the reaction Co(CH2CHCH2)(CO)3(g) + 2 SiH2Cl2(g) → CoSi2(s) + 3/2 C2H2(g) + 3 CO(g) + H2(g) + 4 HCl(g)
functional: ωB97M-V with measured sublimation enthalpies and rev-vdW-DF2's formation energy of the solid
remark: this method missed its lab check
reaction enthalpy at 298 K: 4.58 eV

reaction Sc(MeCp)3* → Sc(cyclo[C(CH2)CHCHCHCH])(MeCp)2* + H* on Al/Sc-terminated Al3Sc(111) precovered with 2.0 (MeCp) per nm², 2.03 nm² cell
functional: rev-vdW-DF2
remark: this method missed its lab check on clean surfaces' barriers; the surface itself rearranges; any barrier to entering the layer is left out
energy of the transition state relative to the gas-phase reactant: -0.03 eV

non-crystalline In–Ga–Zn oxide with [In]:[Ga]:[Zn] = 2:3:1, O atom (bonded to 2 In and 1 Ga at 1.85 to 2.14 Å), defect-free, quenched sample 4
functional: HSE06 on r²SCAN geometries
remark: such values missed their lab check; a learned potential made the glass
quadrupole coupling C_Q of ¹⁷O: 4.92 MHz

antipolar orthorhombic ZrO₂ (space group Pbca) doped with Al on 12.5% of cation sites and compensating vacancies on 3.12% of O sites, dopants filling successive adjacent cation planes stacked along the polar-phase b axis, stress-free, Zr28Al4O62 cell
functional: DFT-PBEsol
remark: not checked against measurements; the polar phase is strongly distorted
energy relative to the polar Pca21 phase: 16.7 meV per formula unit

CSi (space group F4̄3m), B_Si at the Si core of the 90° Shockley partial dislocation, Burgers vector 1/6⟨112⟩, line along ⟨110⟩, glide plane (111), core structure: glide set, with the double-period reconstruction, one defect per 12.3 Å of line
functional: dielectric-dependent r²SCAN hybrid on r²SCAN geometries
remark: the same calculation in r2SCAN missed its lab check in Si
binding energy to the dislocation (positive if they attract, Fermi level at mid-gap, charge +1 at the core and -1 in the bulk): 1.99 eV

reaction (CH3)2NNH2* → N(CH3)2* + NH2* on Ru(0001) precovered with 1.3 dmbd per nm², 1.59 nm² cell, dmbd: 2,3-dimethylbutadiene
functional: rev-vdW-DF2
remark: this method missed its lab check on clean surfaces' barriers; the clean surface's cell may differ in width
energy of the transition state less that on the clean surface, both relative to the gas: 0.33 eV

SiH₃SiH₂* on Si-terminated NbSi₂(101̄2) precovered with 13.7 Si*/nm², 1.53 nm² cell
functional: RPBE//rev-vdW-DF2
remark: the same calculation in rev-vdW-DF2 missed its lab check on clean surfaces; the layer has a lower arrangement that the search missed
formation energy (against SiH4(g) and H2(g)): -0.20 eV

MoC (space group P-6m2), Pt on Mo's site, rich limits set by the pure elements or spontaneous vacancies, ignoring other compounds
functional: optB86b-vdW on r²SCAN geometries
remark: not checked against measurements
solution energy (Mo-rich, Pt from bulk Pt): 2.80 eV
solution energy (C-rich, Pt from bulk Pt): 2.35 eV

reaction of [VO(H₂O)₅]²⁺ with HPO₄²⁻ in water to give [VO(HPO₄)(H₂O)₄] and H₂O, ligand, in any protonation state: phosphate
functional: r²SCAN-D4/SMD//B3LYP-D4 with 12 explicit outer waters
remark: the same calculation in ωB97M-V/SMD missed its lab check; the method's mean absolute error on like measurements is 2.9 log units; a structure keeps a stray imaginary mode
log10 of the binding constant at 25 °C: 7.2

MoP (101̄1) surface (space group P6̄m2), WC-type structure, 16.8 Å slab, relaxed in the 1×1 cell, cut between atomic planes 1.75 Å apart, with Mo outermost on one side and P on the other, on the side cut with P outermost, for the P atom 2.16 Å below the outermost atom
functional: DFT (r2SCAN)
remark: r2SCAN probably overstates the clean faces' magnetism
outward displacement from the bulk site: 0.01 Å
lateral displacement from the bulk site: 0.00 Å
Bader charge: -0.80 e
shortest P-Mo distance: 2.39 Å
atomic magnetic moment: 0.02 μB

clean wz-ZnO(101̄0) surface, surface Zn atom (bonded to 3 O, and to N of the adsorbate; 0.1 Å above the adsorbate-free surface's top heavy atom; one of 2 alike) beside the adsorbed product of the step N2H4 → NHNH2* + H* (N2H4 dissociates at a bond to H), coverage 0.75 per nm²
functional: r²SCAN ΔSCF on r²SCAN+rVV10 geometries
remark: its calibration, in a metal, may not carry over; the product may have lower forms
core-level Zn 2p3/2 binding energy (from the vacuum level of the adsorbate-free surface, calibrated to one measured line): 1026.13 eV

clean m-ZrO₂(1̄11), surface O atom (bonded to 3 Zr, and to Si of the adsorbate; 0.4 Å below the adsorbate-free surface's top heavy atom) beside intact adsorbed SiHCl3, coverage 0.75 per nm²
functional: r²SCAN+rVV10
remark: at best metastable, as a reacted form is lower
shortest bond length O-Zr: 2.28 Å
longest bond length O-Zr: 2.44 Å
bond length O-Si (to the adsorbate): 1.70 Å

H/Si(100)-(2×1) at 1 ML coverage (one H on each dimerized Si), band of the symmetric C-H stretch of CH3 bonded to C (6 modes per cell) at the reacting site after the step Si-H* + Mo(NtBu)2(NMe2)2 → Si-Mo(NtBu)2(NMe2)* + HNMe2, 1.2 nm² cell
functional: DFT-PBEsol
remark: not checked against measurements; the product may have lower forms
infrared intensity (per cell, field normal to the surface): 32 km/mol

Ti(0001) with 3.4 Cl per nm² on its terrace, etch step *TiCl2 + *Cl → TiCl3(g) (the Ti is an adatom, and takes Cl from the terrace), 1.19 nm² cell
functional: transition-state theory on RPBE//r²SCAN+rVV10
remark: not checked against measurements; its electronic state is in doubt; r2SCAN+rVV10's magnetism here may be an artefact; the products lie above the transition state
log10 of the rate constant of crossing the barrier in s⁻¹ (from an intermediate, 25 °C): 4.1
log10 of the rate constant of crossing the barrier in s⁻¹ (from an intermediate, 250 °C): 8.0
log10 of the rate constant of crossing the barrier in s⁻¹ (from an intermediate, 600 °C): 10.1

hydrogen-free a-SiOC containing 9 at.% carbon (Si₄₂C₁₀O₆₄ cell), reaction Si-C + HCl → Si-Cl + H-C of one molecule with one Si-C bond, lowest found in a search over such bonds
functional: rev-vdW-DF2 on r²SCAN+rVV10 geometries
remark: barely checked against measurements; the glass is a bond-switching model; probably about 0.2 eV too low, to judge by coupled cluster on molecules
transition-state energy (relative to the free gas and the empty glass): 1.19 eV

gaseous [AlF3]2, name: aluminium trifluoride dimer
functional: G0W0@ωB97X-D3(BJ)//ωB97X-D3(BJ)
binding energy of occupied level 1 (counted from the highest, with levels of like energy grouped): 15.8 eV

C (space group Fd-3m), Ru on C's site, charge -1, spin 1/2, about C3v symmetry, nucleus: Ru with 12 C at 1.81 to 2.58 Å, part of the defect and with the most spin
functional: hybrid DFT (HSE06)
remark: transition-metal guests' couplings missed their lab check; the orbital term is left out, and may be large
principal ¹⁰¹Ru hyperfine value (smallest in size): 41.7 MHz
principal ¹⁰¹Ru hyperfine value (middle in size): 41.7 MHz
principal ¹⁰¹Ru hyperfine value (largest in size): -111 MHz
core-polarization part of the isotropic ¹⁰¹Ru hyperfine coupling: 7.87 MHz

gas-phase ion-pair formation e⁻ + ScCl2(NHtBu) → ScCl(NHtBu)⁺ + Cl⁻ + e⁻
functional: B2GP-PLYP-D3(BJ)//ωB97X-D3(BJ)
remark: not checked against measurements
thermochemical threshold energy at 0 K: 7.60 eV

interstitial Sn in amorphous LaAlO₃, charge +1, Fermi level at mid-gap, mean over cells' lowest sites
functional: PBEsol on r²SCAN geometries
remark: not checked against measurements; a learned potential made the glass
solution energy (against bulk Sn): 1.44 eV
solution energy (against a free Sn atom): -2.13 eV

As-for-Sn substitution in a freestanding 1T-phase SnSe₂ monolayer
functional: r²SCAN+rVV10 + spin-orbit coupling
remark: such values missed their lab check
transition level above valence band (+1/0): -0.06 eV
transition level below conduction band (+1/0): 1.13 eV
transition level relative to the vacuum level (+1/0): -6.35 eV
transition level above valence band (0/-1): 0.63 eV
transition level below conduction band (0/-1): 0.45 eV
transition level relative to the vacuum level (0/-1): -5.66 eV

aqueous reaction with reactants Si(OH)(NH₂)₂(OSiH₃) and H₂O₂ and products Si(OH)(NH₂)₂(OOH) and SiH₃(OH), undissociated molecules at 1 mol/L in pure water, no explicit solvent
functional: LC-ωPBE-D3(BJ)/SMD//B3LYP-D4
remark: checked against only a few measurements
Gibbs energy of reaction at 25 °C: 28.0 kJ/mol

Ta (space group Im3̄m), gallium replacing tantalum at the 71-degree mixed (1/2)⟨111⟩ dislocation, Burgers vector 1/2⟨111⟩, line along ⟨111⟩, glide plane (110), one defect per 8.5 Å of line
functional: DFT-PBEsol
remark: the same calculation in r2SCAN missed its lab check
binding energy to the dislocation (positive if they attract): 0.70 eV

gaseous GeHBr3, name: tribromogermane
functional: binary-encounter-Bethe (BEB) theory on Hartree-Fock orbitals with an ωB97M-V threshold
remark: this method missed its lab check
peak total electron-impact ionization cross section: 14.7 Å²

near-interface N_O in an a-Al₂O₃/a-InGa₃Zn₂O₈ stack, 1.1 Å into the amorphous InGa3Zn2O8 from interface 1, at a site bonded to 2 Ga + 1 In, Fermi level at the VBM of amorphous InGa3Zn2O8, against N2 molecules and O2 molecules
functional: hybrid DFT (HSE06)
remark: one site in one model; includes a wider rearrangement of the stack; not converged with the cell's size; an unsure charge correction; not checked against measurements
formation energy (charge +5): -5.54 eV

AlH(CH3)2 adsorbed on Al-terminated NiAl(100)
functional: detailed balance with unit sticking on rev-vdW-DF2
remark: this method missed its lab check on binding energies; some starts fell apart, so it may be short-lived
log10 of the desorption rate constant in s⁻¹ (200 °C): -4.7
log10 of the desorption rate constant in s⁻¹ (300 °C): -0.8
log10 of the desorption rate constant in s⁻¹ (400 °C): 1.9

non-crystalline In-Zn oxide of metal composition In:Zn = 1:2, Zn atom (bonded to 3 O at 1.89 to 1.93 Å), defect-free, quenched sample 7
functional: HSE06 on r²SCAN geometries
remark: such values missed their lab check; a learned potential made the glass
quadrupole coupling C_Q of ⁶⁷Zn: 52.1 MHz

Si₀.₅Ge₀.₅(100) in which the dimer Si carries OH and the dimer Ge carries H, alternating sides along the row, band of the O-H stretch of OH bonded to Si (3 modes per cell) at the reacting site before the step O-H* + HfCl4 → O-HfCl3* + HCl, 1.2 nm² cell
functional: rev-vdW-DF2
remark: one random arrangement of the alloy
harmonic wavenumber (intensity-weighted mean): 3664 cm-1

Si–O scission (cluster: Si(CH₃)₂(OH)-OSiH₃, model for: low-k OSG, etchant: aq. H₂PO₄⁻), 3 further explicit waters, etchant at 1 mol/L, associative path
functional: ωB97M-V/SMD//B3LYP-D4
remark: this method missed its lab check
electronic energy of the reactant complex relative to the separated reactants: -45.4 kJ/mol
electronic energy of the first transition state relative to the separated reactants (Si-O forms and H transfer): 29.1 kJ/mol
electronic energy of the first intermediate relative to the separated reactants (adduct): 26.5 kJ/mol
electronic energy of the second transition state relative to the separated reactants (H transfer): 38.8 kJ/mol
electronic energy of the second intermediate relative to the separated reactants (adduct): 7.4 kJ/mol
electronic energy of the third transition state relative to the separated reactants (Si-O breaks): 38.0 kJ/mol

adsorbate-free Rh(111), band of the Rh-H stretch of RhH bonded to 9 Rh and Si (one mode per cell) at the reacting site before the step SiH2Cl* → SiH2* + Cl* (earlier: SiH2Cl2 dissociates at its bond to Cl), 1.0 nm² cell
functional: r²SCAN+rVV10
remark: not checked against measurements
infrared intensity (per cell, field normal to the surface): 3.9 km/mol

GaSb (space group F-43m) doped with 5.5×10²⁰ cm⁻³ Cd occupying 3.12% of the Ga sublattice, periodic array of neutral dopants, at the undoped r2SCAN+rVV10 lattice, no spin-orbit coupling
functional: LAK on r²SCAN geometries
remark: not checked against measurements
shift of the valence band edge on doping (aligned at the host's cores): 0.100 eV
spectral weight kept by the valence band edge: 96 %
share of the valence band edge on Cd: 1.9 %
shift of the conduction band edge on doping (aligned at the host's cores): 0.057 eV
spectral weight kept by the conduction band edge: 94 %
share of the conduction band edge on Cd: 0.2 %

interstitial H at the Σ5 (210)[001] symmetric tilt grain boundary in rock-salt TiN, one solute atom per 0.80 nm²
functional: DFT (r2SCAN)
remark: not checked against measurements
Rice-Wang change in the work of separation per solute atom (negative if embrittling) (solute at its most stable site on either fracture surface): -0.44 eV
change in the work of separation per area (solute at its most stable site on either fracture surface): -0.09 J/m²
free-surface segregation energy from an interstitial site in bulk TiN (negative if bound) (solute at its most stable site on either fracture surface): -3.23 eV

Ge, C-vacancy complex, at the measured lattice, charge -2, spin 1, about Cs symmetry, nucleus: Ge with 3 Ge at 2.49 to 2.52 Å, 4.19 Å from the atom with the most spin, mean of 2 alike
functional: PBEsol on HSE06 geometries
remark: the isotropic part lacks core polarization
isotropic ⁷³Ge hyperfine coupling a: -66.6 MHz
axial ⁷³Ge hyperfine coupling b (A∥ = a + 2b): -2.39 MHz